1. am-Al₂O₃ with a surface OH concentration of 7.2 per nm², C atom (bonded to 3 H and Si; one of 3 alike) of intact adsorbed SiMe3(OMe), 0.90 nm⁻² coverage: HSE06 ΔSCF on r2SCAN+rVV10 geometries (remark: not checked against measurements; one small patch, and a learned potential made the glass; the surface is metastable, as it has a lower form) C 1s core-level shift vs. C bonded to 3 H and Si in gas-phase SiMe3(OMe) 0.07 eV
2. α-quartz SiO₂(101̄0) (vicinal silanol density 7.6 nm⁻²), C atom (in C3H9Si; bonded to 3 H and Si; one of 3 alike) of the adsorbed product of the step O-H* + SiMe3(NMe2) → O-SiMe3* + HNMe2, 0.76 nm⁻² coverage: r2SCAN ΔSCF on r2SCAN+rVV10 geometries (remark: not checked against measurements; the product may have lower forms) ΔEB(C 1s) relative to C bound to one Si and 3 H in gaseous (CH3)3SiN(CH3)2 -0.17 eV
3. bare monoclinic HfO2(001), C atom (bonded to 3 H and N; C-N 1.50 Å; one of 2 alike) of intact adsorbed SiMe2(NMe2)2, coverage 0.95 per nm²: r2SCAN ΔSCF on r2SCAN+rVV10 geometries (remark: not checked against measurements; the surface is metastable, as it has a lower form; a bond of the surface opens) C 1s XPS chemical shift vs. C bonded to 3 H and one N in gas-phase BDMADMS 0.23 eV, C 1s XPS binding energy shift due to initial-state effects, relative to C attached to 3 H and N in bis(dimethylamino)dimethylsilane (BDMADMS) vapor 1.57 eV, final-state screening contribution to the C 1s core-level shift vs C bound to 3 H and one N in gaseous bis(dimethylamino)dimethylsilane -1.34 eV
4. adsorbate-free Ir (111) facet, C atom (in C11H10Co2O5; bonded to O and Co; one of 3 alike) of the adsorbed product of the step CCTBA → CO* + C11H10Co2O5* (CCTBA dissociates at its Co-C bond), 0.98 nm⁻² coverage: RPBE ΔSCF on r2SCAN+rVV10 geometries (remark: not checked against measurements; the product may have lower forms; a charge-transfer final state, so the main line may lie higher) core-level C 1s binding-energy shift (relative to C bonded to O and Co in gaseous CCTBA, a mean over 6 such atoms, after adding the adsorbate-free surface's work function) -1.51 eV